Simulation summary

Within r2SCAN ΔSCF on r2SCAN+rVV10 geometries, a C atom (in C3H9Si; bonded to 3 H and Si; one of 3 alike) of the adsorbed product of the step O-H* + SiMe3(NMe2) → O-SiMe3* + HNMe2 on α-quartz SiO2(0001) with 9.7 geminal silanols per nm² (coverage 0.70 per nm²) (remark: not checked against measurements; the product may have lower forms) is found to have a C 1s binding energy shift vs. C bound to 3 H and Si in gas-phase DMATMS of -0.07 eV, an initial-state component of the C 1s chemical shift with respect to C with one Si and 3 H neighbours in N,N-dimethyltrimethylsilylamine vapour of 0.54 eV and a C 1s XPS shift, final-state part (ref. C bonded to 3 H and 1 Si in SiMe3(NMe2) gas) of -0.61 eV.